First-principles data

Compound & Symmetry & Functional & Atomic volume [A^3/atom] \\
\hline
Na$_{6}$Cl$_{5}$I & Cmmm, #65 & DFT-PBEsol & 24 \\